DFT results

We ran r²SCAN on Sc₂AlN (P6₃/mmc, hexagonal) and found that its average DOS within approximately ±0.2 eV of the Fermi level is 0.519 states/eV per atom. We ran r²SCAN+D3(BJ) on Ti₂Al (Cmcm, orthorhombic) (on the lattice of V2Al) and found that its average DOS within approximately ±0.2 eV of the Fermi level is 0.884 states/eV per atom, its spin polarisation near the Fermi level is -19.51 % and its maximum atom-resolved spin moment is 0.865 μ_B. We ran r²SCAN-L on TiCuAl₃ (P3m1, trigonal) and found that its average DOS within approximately ±0.2 eV of the Fermi level is 0.590 states/eV per atom. We ran r²SCAN on HfMo₃C₂N₂ (P3m1, trigonal) and found that its average DOS within approximately ±0.2 eV of the Fermi level is 0.347 states/eV per atom. We ran HSE06 on V2Ru3Zn (P4/mmm) (-1.6% uniaxial strain along [001]) (remark: doubtful: the k-mesh, or the interpolation on it, may be too coarse) and found that its average DOS within approximately ±0.2 eV of the Fermi level is 0.347 states/eV per atom. When MoNi2 (Fd-3m) is calculated with r²SCAN, the average DOS within approximately ±0.2 eV of the Fermi level is 1.142 states/eV per atom. When MoGeAs (P3₂12, trigonal) is calculated with BEEF-vdW, the average DOS within approximately ±0.2 eV of the Fermi level is 0.715 states/eV per atom. We ran HSE06 on PtAsS (Pmn2₁, orthorhombic) and found that its average DOS within approximately ±0.2 eV of the Fermi level is 0.483 states/eV per atom. We ran GGA-PBEsol on TbGeBi (Cmcm, orthorhombic) and found that its average DOS within approximately ±0.2 eV of the Fermi level is 2.581 states/eV per atom, its spin polarisation near the Fermi level is -84.56 % and its maximum atom-resolved spin moment is 5.703 μ_B. When ordered Nb₂CSi₀.₅Sn₀.₅ (P6̄m2, hexagonal) is calculated with WC, the average DOS within approximately ±0.2 eV of the Fermi level is 0.503 states/eV per atom. When ordered Ta₀.₅Nb₀.₅As₀.₅P₀.₅ (Pmm2, orthorhombic) is calculated with r²SCAN-L, the average DOS within approximately ±0.2 eV of the Fermi level is 0.109 states/eV per atom. When Mn₄Pd₃Cu (P4/mmm, tetragonal) is calculated with GGA-PBEsol (remark: not the ground state; doubtful), the average DOS within approximately ±0.2 eV of the Fermi level is 0.537 states/eV per atom and the spin polarisation near the Fermi level is -46.98 %. We ran optPBE-vdW on IrPdCuGa (F-43m) (at 10 GPa) and found that its average DOS within approximately ±0.2 eV of the Fermi level is 0.347 states/eV per atom and its avg. Fermi velocity vF is 5.740 10⁵ m/s. We ran TM on K₂HfRuO₆ (Fm3̄m, cubic) (on the lattice of K2NbRuO6) and found that its average DOS within approximately ±0.2 eV of the Fermi level is 0.495 states/eV per atom. We ran EV93 on VRuAgZn (F4̄3m, cubic) and found that its average DOS within approximately ±0.2 eV of the Fermi level is 0.847 states/eV per atom, its avg. Fermi velocity vF is 2.923 10⁵ m/s, its spin polarisation near the Fermi level is 25.16 % and its maximum atom-resolved spin moment is 1.408 μ_B. We ran LAK on TlAlO₂ (P6₃/mmc, hexagonal) and found that its average DOS within approximately ±0.2 eV of the Fermi level is 0.102 states/eV per atom. When Y₃Hg₂Ga (P4/mmm, tetragonal) (on the lattice of Y3Au2Ga) is calculated with GGA-PBEsol, the average DOS within approximately ±0.2 eV of the Fermi level is 0.949 states/eV per atom. We ran r²SCAN on Sc₂MgSi₂ (P4/mbm, tetragonal) (on the lattice of Sc2AlSi2) (remark: doubtful) and found that its average DOS within approximately ±0.2 eV of the Fermi level is 0.353 states/eV per atom. When GeGa₂Te₄ (R3̄m, rhombohedral) is calculated with TASK, the average DOS within approximately ±0.2 eV of the Fermi level is 0.266 states/eV per atom. When Zr₂TiFe₃ (R3̄m, rhombohedral) is calculated with PBEsol+SOC, the average DOS within approximately ±0.2 eV of the Fermi level is 0.831 states/eV per atom and the max. abs. orbital moment on a single atom is 0.046 μ_B. When Y4CS3 (I4/mmm) is calculated with HSE06, the average DOS within approximately ±0.2 eV of the Fermi level is 0.249 states/eV per atom. When Ta₂Ti₃VC₃ (P3m1, trigonal) is calculated with HSE06, the average DOS within approximately ±0.2 eV of the Fermi level is 0.523 states/eV per atom. When Lu₃FeSb (P4/mmm, tetragonal) (on the lattice of La3FeSb) is calculated with optB88-vdW, the average DOS within approximately ±0.2 eV of the Fermi level is 1.106 states/eV per atom. When Sn₃Si₆C (Imm2, orthorhombic) (at 2 GPa) is calculated with GGA-PBEsol, the average DOS within approximately ±0.2 eV of the Fermi level is 0.137 states/eV per atom.